First-principles data

When RuRh2Al8 [Immm] is calculated with r²SCAN, the D(EF) is 0.27 per eV per atom.